First-principles data

LAK on r²SCAN geometries predicts that an O atom (bonded to 2 In and 2 Ga at 1.88 to 2.55 Å) in a-InGaZnO4 cooled at a rate of 270 × 10¹² K/s (undefected host, quenched structure no. 3) (remark: such values missed their lab check; a learned potential made the glass) has a ¹⁷O quadrupolar coupling constant C_Q of 3.13 MHz.